Computed values

metallic silver, film with its surfaces parallel to the (001) planes, about 10 Å thick, with Au for the outermost Ag
functional: GGA-PBE
mean distance to the closest neighbouring atom: 2.916 Å
z_max − z_min of the atomic positions: 8.254 Å
nearest-neighbor distance between a substituted site and the rest of the film: 2.911 Å

Mg2GeSiN4 [Pc], Al substituting for Si, 1 in 4
functional: GGA-PBEsol
remark: doubtful: the moment doesn't fit the electron count, so bands are partly filled on this k-mesh
calculated largest gap near EF: 3.271 eV
calculated energy gap between occupied and unoccupied states: 0.000 eV